Calculated properties

r2SCAN+SOC run on iridium germanide (IrGe2) (Fm-3m) (remark: doubtful: it includes the strain energy of another functional's geometry) finished: E_f = -0.2 eV per atom